{"formula": "hydroxylated monoclinic HfO2(-111), with 2.3 terminal OH and 2.3 bridging OH per nm²", "case": "surface O atom (bonded to 3 Hf, and to Ti of the adsorbate; 1.2 Å below the adsorbate-free surface's top heavy atom) beside intact adsorbed TiF4, coverage 0.76 per nm²", "xc": "r2SCAN ΔSCF on r2SCAN+rVV10 geometries", "remark": "its lab check passed, but had no case like this", "E_B(O 1s) (adsorbate-free surface E_vac = 0, calibrated to one experimental line) [eV]": 535.43, "O 1s BE shift from the substrate signal [eV]": 0.23, "initial-state component of the O 1s binding energy shift with respect to the substrate line [eV]": 0.14, "relaxation contribution to the O 1s chemical shift with respect to the substrate peak [eV]": 0.09}